At the ωB97M-V//PBE0-D3(BJ) level, gaseous WO2 (remark: spin-contaminated) shows an energy of the triplet relative to the singlet of 20.7 kJ/mol. At the r2SCAN-D4//ωB97X-D3(BJ) level, gaseous Co(NH2NH)(CO)3 shows a singlet–triplet gap (ET − ES) of 70.3 kJ/mol. At the PW6B95-D3(BJ)//ωB97X-D3(BJ) level, gaseous Rh(C2H5)Cl2 (remark: a ground state's spin is unsure) shows a singlet–triplet gap (ET − ES) of 8.5 kJ/mol. According to r2SCAN-D4//ωB97X-D3(BJ), gaseous IrH(acac)(NH2) (acac: acetylacetonate) has a singlet–triplet gap (ET − ES) of 23.9 kJ/mol. According to ωB97M-V//ωB97X-D3(BJ), gaseous Rh(CH3O)Cl2 has a singlet–triplet gap (ET − ES) of 11.8 kJ/mol. According to ωB97M-V//PBE0-D3(BJ), gaseous Ta(NMe2)3 has an energy of the triplet relative to the singlet of 31.8 kJ/mol. According to PBE0-D3(BJ), gaseous LaBr (remark: a ground state's spin is unsure) has an energy of the triplet relative to the singlet of -1.9 kJ/mol. At the r2SCAN-D4//ωB97X-V level, gaseous MoCp(CO)(NO) shows a singlet–triplet gap (ET − ES) of 19.1 kJ/mol. At the ωB97M-V//ωB97X-D3(BJ) level, gaseous RuO2(SiH3O)2 shows a singlet–triplet gap (ET − ES) of 35.0 kJ/mol. At the PW6B95-D3(BJ)//ωB97X-D3(BJ) level, gaseous MoCpCl(CO)2 shows a singlet–triplet gap (ET − ES) of 12.5 kJ/mol. According to PBE0-D3(BJ)//ωB97X-D3(BJ), gaseous Rh(hfac)(CO) (hfac: hexafluoroacetylacetonate) has a singlet–triplet gap (ET − ES) of 24.9 kJ/mol. According to r2SCAN-D4//PBE0-D3(BJ), gaseous CoCl(CO)4 (remark: a ground state's spin is unsure) has an energy of the triplet relative to the singlet of 79.0 kJ/mol.